crystal; space group; system; method; remark; electron affinity [eV]; lab value
monoclinic In₅GaSe₆; Cm; atomically thin sheet, 1 layer; DFT-LDA; doubtful; 4.43; -
MgZr2O5; Cmcm; (001) surface, 10.4 Å film; PW91; -; 1.65; -
zinc-blende SiGe; F-43m; (110) surface, 7.9 Å film, hydrogen-capped; PBE0@PBE; -; 2.77; -
monoclinic CdZnBr₄; C2/m; atomically thin sheet, 2 layers; PBE+D3(BJ); -; 3.93; -
α-quartz SiO₂(0001); -; 5.5 Å film; GGA-PBE; -; 4.82; SiO2 (amorphous): electron affinity 0.9 eV (300 K, approximate)
wurtzite ZnS(112̄0); P6₃mc; 3.8 Å film; GGA-PBE; -; 2.88; ZnS (phase not stated): electron affinity 3.82 eV (300 K)
monoclinic HfO2; P21/c; (001) surface, 7.8 Å film; DFT-LDA; -; 3.43; HfO2 (phase not stated): electron affinity 2.5 eV
diamond cubic Si(001); -; 8.2 Å film, hydrogen-capped; GGA-PBE; -; 3.66; -
gray tin (Sn); -; (001) slab, 6.5 Å film, hydrogen-capped; GGA-PBE; -; 3.80; -
orthorhombic GeSc₂Se₂Te₂(100); Imm2; 8.4 Å film; GGA-PBE; -; 4.12; -
orthorhombic Cd₃Se₂Te(110); Cmc2₁; 4.3 Å film; HSE06@PBE; -; 3.40; -
monoclinic In₂Ge₂O₇(110); -; 10.5 Å film; vdW-DF2; -; 6.14; -
zinc-blende CdSe; F-43m; (110) surface, 6.6 Å film; DFT-LDA; -; 4.53; CdSe (hexagonal, P63mc): electron affinity 4.95 eV
TiO2-II; Pbcn; (010) surface, 11.0 Å film; HSE06 hybrid DFT; -; 4.02; TiO2 (phase not stated): electron affinity 4 eV
ε-GaSe; -; atomically thin sheet, 4 layers; HSE06@PBE; -; 3.77; GaSe (phase not stated): electron affinity 3.35 eV
monoclinic NbMoReS₆; Cm; atomically thin sheet, 2 layers; r2SCAN+D3(BJ); doubtful; 4.65; -
delafossite CuInO2; R-3m; (11-20) surface, 6.7 Å film; GGA-PBE; -; 4.45; -
monoclinic YAl₄N₅(100); C2/m; 13.0 Å film; HSE06 hybrid DFT; -; 4.75; -
rutile GeO₂(001); P4₂/mnm; 5.8 Å film; DFT-LDA; -; 5.85; -
tetragonal Ga₃Al₂Sb₅(100); I4̄m2; 4.4 Å film; GGA-PBE; -; 3.95; -
cubic K₂PdCl₆(111); Fm3̄m; 5.7 Å film; GGA-PBE; -; 5.39; -
trigonal CdHgTe₂(112̄0); P3m1; 9.2 Å film; HSE06 hybrid DFT; -; 3.88; -
monoclinic Sb₄SSeTe₄; Pm; atomically thin sheet, 2 layers; HSE06@PBE; doubtful; 4.91; -
wurtzite GaP(112̄0); -; 3.8 Å film; HSE06@PBE; -; 3.54; GaP (cubic, F-43m): electron affinity 4 eV